Simulation summary

crystal; symmetry; case; functional; result; experiment
In2Nb5Ti; I4/mmm; -; HSE06; V/N 18.5 Å³ per atom; -
CrCuGa2Rh4; P4/mmm; -; HSE06; E_form -0.62 eV atom⁻¹; -
Mg2O4Si; I-42d; at 1.5 GPa; r2SCAN+D3(BJ)-ATM; "lowest zone-center optical phonon frequency (negative if imaginary) 141.7 1/cm; direction-averaged optical dielectric constant 2.678; mean long-wavelength refractive index 1.636; refractive index difference n_e − n_o -0.016"; "Mg2O4Si (forsterite) at ambient pressure: refractive index 1.67 (at 589 nm, single value for birefringent crystal); Mg2O4Si (forsterite, Pnma) at ambient pressure: size of the birefringence 0.035 (at 589 nm)"
Nb2Co; I4/mcm; -1.5% biaxial strain in the (110) plane; PET-OMAD-S (machine-learned potential); "ΔE vs. the undeformed cell 2.928 meV/atom; mean in-plane stress σ_∥ (positive = tensile) -2.072 GPa"; -